{"formula": "BaTeI", "sg": "Immm", "xc": "r²SCAN0", "calculated bandgap [eV]": 2.60}